{"compound": "RuGa2", "space_group": "Fddd", "method": "HSE", "calculated E_gap [eV]": 0.58, "observed": "optical gap 0.85 eV (300 K, direct)"}
{"compound": "CsRb₂Cl₃", "space_group": "P3̄m1", "method": "HSE", "calculated E_gap [eV]": 6.31}
{"compound": "HoSeF", "space_group": "Pnma", "method": "HSE", "remark": "4f levels left out", "calculated E_gap [eV]": 3.80}
{"compound": "Ta₃Ru₄Zn", "space_group": "Pmmm", "method": "r²SCAN", "calculated E_gap [eV]": 0.00}
{"compound": "HgN₃", "space_group": "P2₁/c", "method": "HSE", "calculated E_gap [eV]": 3.13}
{"compound": "C₁₆H₁₃N₃O₄", "space_group": "P1̄", "method": "HSE", "calculated E_gap [eV]": 2.61}
{"compound": "Li₆TiI₈", "space_group": "R3̄m", "method": "HSE", "calculated E_gap [eV]": 2.75}
{"compound": "ZrO₂", "space_group": "C2/m", "method": "HSE", "calculated E_gap [eV]": 5.67, "observed": "ZrO2 (phase not stated): band gap 5.8 eV (indirect)"}
{"compound": "Fr2NaHoCl6", "space_group": "Fm-3m", "method": "r²SCAN+rVV10", "remark": "4f levels left out", "calculated E_gap [eV]": 5.79}
{"compound": "RaTaF7", "space_group": "P21/m", "method": "HSE", "calculated E_gap [eV]": 8.00}
{"compound": "CH₃NH₃SnI₃", "space_group": "Pm", "method": "r²SCAN+rVV10", "calculated E_gap [eV]": 0.57}
{"compound": "Ba2FeNbO6", "space_group": "P63/mmc", "method": "HSE", "calculated E_gap [eV]": 2.76}